Crystal & System & Functional & Remark & Stable charge state across the Al$_{0.25}$Ga$_{0.75}$N band gap [e] \\
\hline
N3≡Si• + NH$_2$ near the polar-face Si$_3$N$_4$/Al$_{0.25}$Ga$_{0.75}$N interface & 1.0 Å into the amorphous Si3N4 from interface 2, the N face, (000-1), of Al0.25Ga0.75N against Si3N4 & HISS & one site in one model; shallow levels aren't counted; a lower structure may be missing & 0.00 \\